Calculated properties

Task: estimate the PBEsol result for Ta diffusion along the Mo(110)/Ti-terminated TiN(111) coincidence interface (14:13 lattice match, 0.8° rotation, strains of 0.2% and -2.7% in TiN) (remark: the same calculation in r2SCAN missed its lab check; an idealized interface).
Answer: energy of the substitutional Ta above the most stable state of Ta there 0.00 eV and energy of the pair of substitutional Ta and a vacancy on Mo sites above the most stable state of Ta there 2.82 eV